We ran r2SCAN+D3(BJ) on ZrSnSe4 [P-1] and found that its calculated band gap is 0.0 eV.